Compound & Space group & System & Method & Remark & Result \\
\hline
zinc blende GaSb & #216 & $\mathrm{Bi_{Ga}}$ center & HSE06 hybrid DFT & an unsure finite-size correction & zero phonon line (hole capture at charge 0) 0.50 eV \\
amorphous 1:4:1 indium-gallium-zinc oxide & - & Ga atom (neighbours O at 1.92, 2.00, 2.02 and 2.04 Å; H at 1.60 Å; nearest metal Ga at 2.91 Å; 1.6 Å from the defect) at an O vacancy holding one H (charge +1; as H on metal; the missing O was bonded to 1 In and 2 Ga; nearest metals Ga at 2.1 Å, In at 2.5 Å, Ga at 2.6 Å, Ga at 3.2 Å and Ga at 3.4 Å) & r²SCAN ΔSCF & not checked against measurements; a learned potential made the glass; without the cell's charged background, about 0.2 eV higher per unit of positive charge & core-level Ga 2p binding-energy shift (relative to its element's mean in the defect-free film) -0.06 eV \\
O vacancy in the vicinity of the a-SiO$_{2}$/a-La$_{2}$O$_{3}$ interface & - & 5.8 Å from interface 2 in a-La$_{2}$O$_{3}$, coordinated by 3 La & r2SCAN meta-GGA & one site in one model; shallow levels aren't counted; a lower structure may be missing & stable charge with the Fermi level at the VBM of amorphous La2O3 2 e; stable charge with the Fermi level at the CBM of amorphous La2O3 1 e \\
Ga-doped rutile TiO$_{2}$ with 2 Ga replacing Ti and 1 O vacancy per 8 formula units & - & coherent epitaxial (101) film on MoO$_{2}$, most stable of the arrangements tested, P1 structure, in the ideal rutile frame & r²SCAN+rVV10 & not checked against measurements; for one orientation of the dopants; the film keeps a shear from its dopants' order & lattice constant a 4.610 Å; lattice constant b 4.849 Å; lattice constant c 2.941 Å \\
Au & #225 & Be_Au at the ISF on the (111) plane & r²SCAN (VASP) & - & Bader charge of Be (on the site nearest the fault plane) 1.5 e; shortest Be-Au distance (on the site nearest the fault plane) 2.386 Å; displacement of Be off its site (on the site nearest the fault plane) 0.78 Å; Bader charge of Be (far from the fault) 1.5 e; shortest Be-Au distance (far from the fault) 2.413 Å; displacement of Be off its site (far from the fault) 0.75 Å \\
one excess Rh atom in hydrogenated a-SiN at 20 at.% H & - & q = +1, mean over supercells & r²SCAN+rVV10 on r²SCAN geometries & not checked against measurements; the glass is a bond-switching model; a saddle is unconfirmed; a lower path may be missing & barrier to migrate 10 Å from its lowest site 2.82 eV \\
AlN(0001), with three F for every four top Al atoms & - & surface F atom (bonded to Al; level with the adsorbate-free surface's top heavy atom; F-Al 1.65 Å; one of 2 alike) beside reacted SiMe3Cl (split into C3H9Si (on F) and Cl (on Al)), coverage 1.00 per nm² & PBEsol ΔSCF on r²SCAN+rVV10 geometries & its lab check passed, but had no case like this; the slab has an unscreened polarization field; the slab's own field lowers the top's lines by roughly 0.55 eV against the substrate's; other products may be lower & core-level F 1s binding energy (from the vacuum level of the adsorbate-free surface, calibrated to one measured line) 690.03 eV \\
hydroxylated h-La$_{2}$O$_{3}$(0001) slab carrying 10.0 OH groups per nm² & - & band of the O-H stretch of weakly hydrogen-bonded OH bonded to Hf and two La (one mode per cell) at the reacting site before the step O-HfCl3* + H2O → O-HfCl2(OH)* + HCl (earlier: HfCl4 binds at O-H and loses Cl as HCl), cell covering 1.2 square nanometres & DFT (PBEsol) & not checked against measurements; one of several forms of this termination & infrared intensity (per cell, field normal to the surface) 18 km/mol \\
baddeleyite (ZrO$_{2}$) & - & $\mathrm{N_{O}}$–$\mathrm{Ca_{Zr}}$ pair, charge +3, at a 3-fold site of O, C1 symmetry, local vibrational mode: the highest of 3, mainly a stretch of O-N & PBEsol at r²SCAN's lattice & its lab check passed, but had no case like this; the structure may be metastable in r2SCAN & harmonic wavenumber 1365 cm-1 \\
CoSi$_{2}$ & #225 & Ni diffusing by the vacancy mechanism, starting from Ni_Si + V_Si, lowest-energy pair with Ni moved to the Co site & r2SCAN meta-GGA & not checked against measurements; the host rearranges differently round the pair and the lone vacancy & solute-vacancy binding energy (positive if they attract) 0.46 eV \\
cubic Y$_{2}$O$_{3}$ & - & $\mathrm{V_{O}}$–$\mathrm{Si_{Y}}$ pair, charge -1, C1 symmetry, local vibrational mode: the 2nd highest of 2 & r2SCAN meta-GGA & - & share of the mode's kinetic energy (on an O 1.73 Å from the defect's Si, the higher in share of 2 such) 0.33; share of the mode's kinetic energy (on an O 1.73 Å from the defect's Si, the lower in share of 2 such) 0.31; share of the mode's kinetic energy (on the defect's Si) 0.22; angle of the motion from a ⟨111⟩ direction (for the defect's Si) 10 degrees \\
gas-phase abstraction Ru(CH3)Cp(CO)2 + O → Ru(CH2)Cp(CO)2 + OH & - & - & r²SCAN-D4//ωB97X-D3(BJ) & the same calculation in ωB97M-V missed its lab check on activation energies; one step's saddle wasn't found in DFT & transition-state enthalpy at 298 K (relative to the separated reactants, triplet path, step 1 of 2) -45.0 kJ/mol \\
beta-Ga$_{2}$O$_{3}$ & #12 & $\mathrm{Li_{i}}$ center, charge +1, Cs symmetry, local vibrational mode: the only one, mainly a stretch of O-Li & r2SCAN meta-GGA & its lab check passed, but had no case like this & isotope shift of the harmonic wavenumber (⁶Li in place of ⁷Li at the defect's Li) 55.7 cm-1; isotope shift of the harmonic wavenumber (¹⁸O in place of ¹⁶O at an O 1.74 Å from the defect's Li) -6.6 cm-1 \\
amorphous In-Zn oxide (In:Zn = 1:5) & - & Zn atom (bonded to 5 O; to 4 O without the defect; 3.14 Å from the defect) at an O vacancy (charge +2; the missing O was bonded to 1 In and 2 Zn; nearest metals In at 2.1 Å, Zn at 2.3 Å, Zn at 2.4 Å, Zn at 3.1 Å and Zn at 3.1 Å) & HSE06 on r²SCAN geometries & such values missed their lab check; a learned potential made the glass & quadrupole coupling C_Q of ⁶⁷Zn 20.1 MHz \\
B-Ta$_{2}$O$_{5}$ & - & $\mathrm{Pd_{Ta}}$ center & r2SCAN meta-GGA & the spin is unsure; this charge state isn't settled & local moment on the Pd atom (charge +2, in its PAW sphere) 0.31 μB; local moment on the Pd atom (charge +1, in its PAW sphere) 0.18 μB; local moment on the Pd atom (charge 0, in its PAW sphere) 0.10 μB; local moment on the Pd atom (charge -2, in its PAW sphere) 0.63 μB; local moment on the Pd atom (charge -3, in its PAW sphere) 1.36 μB \\
gas-phase ion-pair formation e⁻ + TiCl3(hmds) → TiCl2(hmds)⁺ (rearranged) + Cl⁻ + e⁻ & - & hmds: bis(trimethylsilyl)amido & r²SCAN-D4//ωB97X-D3(BJ) & not checked against measurements & thermochemical threshold energy at 0 K 6.92 eV \\
SiHCl2 adsorbed on Si-terminated NbSi2(10-12) precovered with 5.2 I per nm² & - & 1.53 nm² cell & RPBE//rev-vdW-DF2 & the same calculation in rev-vdW-DF2 missed its lab check on clean surfaces & formation energy (against HCl(g), SiH4(g) and H2(g)) -1.03 eV; change in adsorption energy from the clean surface (positive if weaker) 0.52 eV \\
α-Al$_{2}$O$_{3}$ & #167 & $\mathrm{Si_{Al}}$–$\mathrm{C_{O}}$ pair, charge +1, C1 symmetry, atom: the defect's Si, with 5 O and 1 C as neighbours & r2SCAN meta-GGA & - & on-site force constant (stiffest axis, with all other atoms held) 41.1 eV/Å²; on-site force constant (middle axis, with all other atoms held) 22.9 eV/Å²; on-site force constant (softest axis, with all other atoms held) 20.0 eV/Å² \\
the reaction Rh(CH2CHCH2)3* → Rh(CH2CHCH2)2* + CH2CHCH2* on Rh(211) precovered with 7.3 CO per nm² & - & 1.78 nm² cell & harmonic transition-state theory on RPBE//rev-vdW-DF2 & any barrier to entering the layer is left out; may be too fast, as any rise to the separated fragments isn't counted & log10 of the reaction probability per collision from the gas (300 °C, if the layer doesn't block it) -22.7 \\
aqueous conversion of [Zr(C4H4O5)(H2O)5]²⁺ (distorted capped trigonal prismatic, singlet, ligand bound by 1 alcohol O and 1 carboxyl O, protonated at carboxyl O) to [Zr(C4H5O5)(OH)(H2O)4]²⁺ (pentagonal bipyramidal, singlet, ligand bound by 1 alcohol OH and 1 carboxyl O, protonated at carboxyl O and coordinated alcohol O) & - & balanced by liquid water; ligand, in any protonation state: L-malate & r²SCAN-D4/SMD//B3LYP-D4 with no outer waters & not checked against measurements & standard Gibbs energy change at 25 °C 7.7 kJ/mol \\
exchange reaction RuHCl(CO)$_{3}$(g) + SiH$_{4}$(g) → RuH$_{2}$(CO)$_{3}$(g) + SiH$_{3}$Cl(g) & - & - & r²SCAN-D4//ωB97X-D3(BJ) & not checked against measurements; the saddle lies below the separated products & activation enthalpy at 298 K (from separated reactants, singlet path) 4.1 kJ/mol \\
PbZrO$_{3}$ & #55 & $\mathrm{Fe_{Pb}}$ center, lattice site 4g, 4 bonds to O averaging 2.50 Å & r2SCAN meta-GGA & - & unpaired electrons (charge +3) 3; unpaired electrons (charge +2) 4; unpaired electrons (charge +1) 3; unpaired electrons (charge 0) 4; unpaired electrons (charge -1) 3; unpaired electrons (charge -2) 2 \\
4H-SiC & P63mc & Mg on Si's site next to vanadium (V, which isn't a vacancy) on Si's site, 4H polytype, charge 0, Cs symmetry, local vibrational mode: the 2nd highest of 3, mostly of atoms other than the defect's Mg, in a phonon gap & RPBE at r²SCAN's lattice & its lab check passed, but had no case like this & harmonic wavenumber (96-site cell, one k-point) 703 cm-1 \\
Hf$_{0.5}$Zr$_{0.5}$O$_{2}$ in the monoclinic P21/c phase, Y substituting on 3.12% of cation sites and H on 1.56% of anion sites & - & fully relaxed, single Zr$_{16}$Hf$_{15}$YO$_{63}$H SQS & DFT (PBEsol) & not checked against measurements & energy relative to the polar Pca21 phase -52.7 meV per formula unit \\
α-cristobalite SiO2(101) with 4.9 single silanols per nm² & - & band of the antisymmetric C-H stretch of CH3 bonded to Si (6 modes per cell) at the reacting site before the step O-SiMe3* + Sn(NMe2)4 → O-Sn(NMe2)3* + SiMe3(NMe2) (earlier: SiMe3(NMe2) binds at O-H and loses NMe2 as HNMe2), 1.6 nm² cell & r²SCAN+rVV10 & such values missed their lab check in r2SCAN+rVV10 & harmonic wavenumber (intensity-weighted mean) 3094 cm-1; anharmonic wavenumber (Morse estimate) 2968 cm-1; harmonic wavenumber with D in place of H 2288 cm-1 \\
diamond(100)-(2×1):H, one H per dimer carbon atom & - & etch step (*C)2(*CH)CH + H2O(g) → (*C)2(*CH)C(OH) + H2(g) (H2O replacing H), computational cell spanning 1.01 nm² in the surface plane & r²SCAN+rVV10 & - & change in the cell's outward dipole (at the transition state, from the surface before the step) -0.43 e Å; change in the cell's outward dipole (after the step, with any gaseous product gone, from the surface before the step) -0.05 e Å \\
rutile SnO$_{2}$ & #136 & $\mathrm{Ca_{Sn}}$ center, most stable configuration of each charge state & HSE06 hybrid DFT & not checked against measurements & relaxation volume (charge -2, Fermi level at the valence band top) 12.4 Å³; relaxation volume (charge -2, Fermi level at the conduction band bottom) -5.2 Å³; slope of the formation energy with tensile biaxial strain in the (001) plane (charge -2, Fermi level at the valence band top) -185 meV/%; slope of the formation energy with tensile strain under uniaxial stress along [100] (charge -2, Fermi level at the valence band top) -39 meV/% \\
GaN, layered hexagonal, buckling suppressed by constraint, In dopant on 8.33% of cation sites & - & lattice-matched in plane to wurtzite (0001), biaxially strained by -2%, one SQS supercell (Ga$_{44}$In$_{4}$N$_{48}$) & r²SCAN+rVV10 & not checked against measurements & energy relative to the wurtzite film 666.3 meV per formula unit \\
amorphous 1:2:1 indium-gallium-zinc oxide & - & Ga atom (bonded to 4 O; 2.84 Å from the defect) at an O vacancy holding one H (charge +1; as H on metal; the missing O was bonded to 2 Ga and 1 Zn; nearest metals Ga at 1.6 Å, Zn at 2.6 Å, Ga at 2.7 Å, Ga at 2.9 Å and Ga at 3.1 Å) & LAK on r²SCAN geometries & such values missed their lab check; a learned potential made the glass & quadrupole coupling C_Q of ⁷¹Ga -11.0 MHz \\
indium gallium oxide (amorphous, 3 In per 1 Ga) & - & In atom (bonded to 7 O at 2.14 to 2.40 Å), melt-quench model no. 5, without defects & LAK on r²SCAN geometries & such values missed their lab check, which had only other elements; a learned potential made the glass & quadrupole coupling C_Q of ¹¹⁵In -191 MHz \\
reaction 3 Al(C2H5)3(g) + 2 Ni(CO)4(g) → Ni2Al3(s) + 9 C2H4(g) + 8 CO(g) + 9/2 H2(g) & - & - & r²SCAN+rVV10//rev-vdW-DF2 & this method missed its lab check, putting depositions too far uphill & electronic reaction energy 11.68 eV; reaction free energy with each gas at 1 bar (200 °C) -0.17 eV; reaction free energy with each gas at 1 bar (300 °C) -2.30 eV; reaction free energy with each gas at 1 bar (400 °C) -4.40 eV \\
HfN & Fm-3m & free-standing 1.05 nm diameter [110] nanowire, 24 atoms per repeat, as Hf12N12 & PBEsol on rescaled r²SCAN geometries & not checked against measurements & excess energy over the bulk crystal (0 K) 0.742 eV/atom; excess energy per nominal surface area (0 K) 2.74 J/m² \\